Computed values

Formula  Space group  Case  Method  Mean distance from C to 2 O neighbours (for the defect's C) [Å]
hafnium oxide (HfO2)  No. 29  C substituting for O (C_O), q = +3, 4-coordinate O site, point group C1  HSE06 at r2SCAN's lattice  1.386